First-principles data

| Crystal | Case | Method | Remark | Segregation energy relative to a substitutional site in bulk Ir (negative = favorable segregation) [eV] |
|---|---|---|---|---|
| Th at the fcc Ir Σ7 (321)[-111] symmetric tilt GB | solute on the Ir site 2.0 Å away from the interface plane, boundary area of 0.83 nm² per solute atom | r²SCAN | this method missed its lab check | -1.81 |